{"compound": "vitreous Ta2O5", "system": "reaction Ta-O + H2S → Ta-SH + H-O of one molecule with one Ta-O bond, in the product, at one 1.94 Å Ta–O bond picked for a low product, with the attacked Ta bonded to 6 O, and the leaving O to 2 Ta at 133° to the bond", "method": "r²SCAN+rVV10", "remark": "a learned potential made the glass; other bonds change too; the attacked bond doesn't fully break", "attacked-Ta Bader charge [e]": 2.94, "Bader charge on the leaving O atom [e]": -1.26, "QTAIM charge of the molecule's S atom [e]": -0.52, "net Bader charge on the transferring H [e]": 0.66}